- saddle-point configuration for an inward S hop at the Ta(110) surface, S areal density 1.6 × 10¹⁴ cm⁻², lowest-energy subsurface site no deeper than 2.15 Å ↔ lowest-energy site at 2.15–4.3 Å depth: rev-vdW-DF2 (remark: the saddle leads to a state with a displaced host atom) vibrational frequency of S in the fixed host (lower of two modes across the path) 372 cm⁻¹, vibrational frequency of S in the fixed host (higher of two modes across the path) 541 cm⁻¹